an In dangling bond (backed by two As and two O) near the Al2O3/In-terminated InAs(001) interface (1.0 Å into the InAs from interface 1, the upper cation-terminated (001) face of InAs against Al2O3, Fermi level at the VBM of InAs, against H2 molecules) was studied in HSE (remark: one site in one model; not converged with the cell's size; not checked against measurements), where its E_f from the H-passivated site, q = +1 equals -1.90 eV.